Calculations on dicobalt hexacarbonyl tert-butylacetylene adsorbed on bare hexagonal La2O3(0001) (coverage 0.83 per nm², intact) with r2SCAN+rVV10 yield a maximum adsorption-induced Co–Co bond length change of 0.055 angstrom.